DFT results

Calculations on SrBi2O3(TeO3) (No. 146) with r²SCAN shifted to the HSE06 gap yield a refractive index n (λ → ∞) of 2.17, an ε_∞ of 4.71, an index of refraction n for 589 nm light of 2.26, an optical birefringence (λ → ∞) of 0.130, a Δn at 589 nm of 0.148 and an Abbe number V_d of 17.
Calculations on Zr2GaAl3 (R-3m) with r²SCAN yield a stiffness matrix element C11 of 258 GPa, a stiffness matrix element C12 of 54.0 GPa, a stiffness matrix element C13 of 56.0 GPa, a stiffness matrix element C33 of 253 GPa, a stiffness matrix element C44 of 102 GPa and a stiffness matrix element C14 of -4.1 GPa.